## zinc-blende SiGe, silver dopant on a silicon site, alloy with ordered site occupancy, spin-only moment 2 μ_B at charge state -1, 1 μ_B at charge state -2
HISS results
remark: the spin is unsure; this method missed its lab check
ε(-/2-) − Ev: 1.07 eV
Ec − ε(-/2-): 0.28 eV